DFT results

ZnInGaO4 [R3m], Ce on Zn's site, ordered model, charge +2, no free-carrier scattering, 1e20 defects/cm³, averaged over directions
functional: HSE06 (partly with r2SCAN force constants) + T-matrix and Boltzmann transport
remark: the same calculation in r2SCAN missed its lab check on dopants that give free carriers; the defect's scattering is probably a little low; the real, disordered material conducts heat much less well
lattice thermal conductivity at 200 K: 22.3 W/(m K)
lattice thermal conductivity at 400 K: 11.6 W/(m K)
lattice thermal conductivity at 600 K: 8.03 W/(m K)